Calculated properties

| Compound | Space group | Theory | Shear modulus G [GPa] | Young's modulus (Y) [GPa] |
|---|---|---|---|---|
| Pd5 Si2 | C2/c, no. 15 | r2SCAN | 33 | 93 |
| Co5 Ga1 Mn4 | P4/mmm, no. 123 | r2SCAN | 111 | 279 |
| NpH3CPO5 | P-1, no. 2 | r²SCAN+rVV10 | 16 | 41 |
| Co1 Ga1 Y1 | Pnma, no. 62 | r2SCAN | 48 | 121 |
| C3 Ho2 Mo2 | C2/m, no. 12 | r2SCAN | 109 | 270 |
| B1 K2 Na1 P2 | C2/m, no. 12 | r2SCAN | 10 | 25 |
| Cd2 Se1 Te2 Zn1 | Cc, no. 9 | r²SCAN+rVV10 | 17 | 46 |
| N3 Y1 Zr2 | P-3m1, no. 164 | r2SCAN | 158 | 385 |
| Ba1 Cu2 Se3 | P21/m, no. 11 | r²SCAN+rVV10 | 21 | 54 |
| PrPt4B | P6/mmm | r2SCAN | 71 | 190 |
| B2 Ir3 Sr1 | P6/mmm, no. 191 | r2SCAN | 138 | 347 |
| Ag2 Al7 Ca3 | R-3m, no. 166 | r2SCAN | 46 | 114 |
| Ga1 Pt1 U1 | P-62m, no. 189 | r2SCAN | 51 | 134 |
| TlIn3S5 | C2/m | r2SCAN | 17 | 44 |
| O48 Sc7 Ta1 W12 | P1, no. 1 | r2SCAN | 23 | 58 |
| Ba7 Mg2 Mn3 O20 V2 | R-3m, no. 166 | r²SCAN+U | 49 | 125 |
| Ir5 Mo3 | Amm2, no. 38 | r2SCAN | 202 | 508 |
| ZnTi5N6 | C2/m | r²SCAN+rVV10 | 182 | 451 |
| Ni3 Sb2 Sr1 | C2/m, no. 12 | r2SCAN | 42 | 110 |
| CuMnVO4 | Cmcm | r²SCAN+U+rVV10 | 43 | 117 |
| NaCaYCdF8 | Pmmm | r2SCAN | 40 | 104 |
| Br5 Co1 Cs3 | I4/mcm, no. 140 | r²SCAN+rVV10 | 8 | 21 |
| AgC4N3 | Ima2 | r²SCAN+rVV10 | 4 | 12 |
| H1 Nd1 Ni1 Sn1 | Pnma, no. 62 | r²SCAN+rVV10 | 54 | 135 |